Simulation summary

1. Mo<sub>8</sub>VTaGe<sub>3</sub>Si<sub>3</sub> (C2): r2SCAN+rVV10 (remark: doubtful: it includes the strain energy of another functional's geometry) ΔE<sub>mix</sub> vs. C2 V<sub>2</sub>Mo<sub>8</sub>Ge<sub>3</sub>Si<sub>3</sub> and C2 Ta<sub>2</sub>Mo<sub>8</sub>Ge<sub>3</sub>Si<sub>3</sub> -4.310 meV atom⁻¹